Computed values

Q: What does DFT (r2SCAN) give for interstitial O in Co9Si4B2 [I-42m]?
A: The Eb of one added O atom is -0.08 eV, the volume occupied by a single inserted O atom is 9.1 Å³ and the change in total magnetic moment of the cell on adding one O atom is 2.59 Bohr magnetons.

Q: What does hybrid DFT (HSE06) give for monoclinic Cu2Ga2TeSe3 [C2]?
A: The calculated Eg (direct) is 1.29 eV and the calculated electronic band gap Eg with SOC included is 1.18 eV.

Task: estimate the DFT (r2SCAN) result for the (101) surface of RbPdCd3 [Imma] (remark: perhaps lowered by a distortion).
Answer: surface energy per unit area 0.47 J/m²

Task: estimate the the study of adsorption in BEEF-vdW (on RPBE's structures) result for the rhombohedral Mg3Ag4In(01-18) surface [R-3m] (slab: large).
Answer: standard deviation of the hydrogen adsorption energy over the BEEF-vdW ensemble 0.13 eV, Bayesian error estimate for the CO adsorption energy (BEEF-vdW) 0.13 eV and BEEF-vdW ensemble uncertainty in the adsorption energy difference between H and CO 0.10 eV

Task: estimate the r2SCAN+U result for orthorhombic DyMn2O5 [Pbam].
Answer: ΔHf -2.69 eV per atom

Q: What does DFT (r2SCAN) give for the C interstitial (C_i) in hexagonal ErNi2Al3 [P6/mmm] (remark: 4f moments left out)?
A: The Eb of one added C atom is -1.45 eV, the volume occupied by a single inserted C atom is 7.1 Å³ and the change in total magnetic moment of the cell on adding one C atom is 0.00 Bohr magnetons.

Task: estimate the DFT (r2SCAN) result for the cubic WMo(111) surface [Fd-3m].
Answer: surface energy per unit area 3.42 J/m²

Task: estimate the RPBE result for the orthorhombic Pd13Zn3(111) surface [Amm2].
Answer: C adsorption energy (RPBE) 2.235 eV, adsorption energy of CH3 calculated with the RPBE functional 0.92 eV and RPBE adsorption energy difference ΔE_C − ΔE_CH3 1.31 eV

Task: estimate the r2SCAN+U result for monoclinic KV3O7 [C2/m].
Answer: B0 71 GPa

Q: What does G0W0 from r2SCAN (with r2SCAN's spin-orbit coupling added) give for orthorhombic BaIn2Te2Se2 [F222]?
A: The smallest direct bandgap in single-shot GW (G₀W₀) with spin–orbit effects is 2.85 eV and the lowest direct bandgap relative to the fundamental bandgap (one-shot GW with spin-orbit interaction) is 0.32 eV.

Q: What does HSE06+D3 give for rhombohedral ZrW7S16 [R3m]?
A: The calculated band gap Eg is 0.00 eV.

Q: What does r2SCANh give for K4ZnAs2 [R-3m]?
A: The ΔHf is -0.60 eV per atom.

Task: estimate the DFT (r2SCAN) result for K5Na3Ta3Nb5O24 [P1].
Answer: net magnetic moment μ 0.00 μB/atom

Q: What does r2SCAN+rVV10 give for triclinic Bi24OsSb7S48 [P1] (remark: the magnetic order is undecided)?
A: The net magnetic moment μ is 0.01 μB/atom.

Q: What does a fit to the RPA's screening (on r2SCAN's bands) give for rhombohedral Li4Sn3O8 [R-3m]?
A: The range-separation parameter is 1.37 Å⁻¹.

Task: estimate the DFT (r2SCAN) result for hexagonal Hf3SiC2 [P63/mmc].
Answer: modulus of rigidity 136 GPa and E 329 GPa

Q: What does vdW-DF-cx give for monoclinic Hf8Te7Se32S [C2/m]?
A: The net magnetic moment μ is 0.00 μB/atom.

Q: What does DFT (r2SCAN) give for the tetragonal ScPd4Au4(210) surface [I4/mmm]?
A: The E_vac − EF is 4.82 eV.

Task: estimate the a search for surface states (r2SCAN) result for orthorhombic SrCaSn [Pnma] (remark: may differ on a face or cut of like energy).
Answer: calculated energy depth to which empty surface states extend into the bandgap 0.00 eV, calculated band gap narrowing due to occupied surface states 0.00 eV and calculated portion of the bandgap spanned by surface states 0.00 eV

Task: estimate the DFT (r2SCAN) result for the tetragonal YZr4Ru5(105) surface [P4/mmm].
Answer: E_vac − EF 4.04 eV

Task: estimate the hybrid DFT (HSE06) result for α-Zn2P2O7 [C2/c].
Answer: calculated band gap Eg 5.94 eV

Q: What does r2SCANh give for monoclinic Ba4ZnSn11O16 [Pm]?
A: The ΔHf is -1.82 eV per atom.

Q: What does the study of doping limits (r2SCAN, against HSE06's band edges) give for ZnBeSe2 [I-42d]?
A: The n-type Fermi-level limit below EC is 0.86 eV and the lowest Fermi level attainable by p-type doping, referenced to the VBM is -0.51 eV.

Task: estimate the DFT (PBEsol) result for tetragonal Sm8Pd7InSb16 [I-4m2].
Answer: modulus of rigidity 35 GPa and E 91 GPa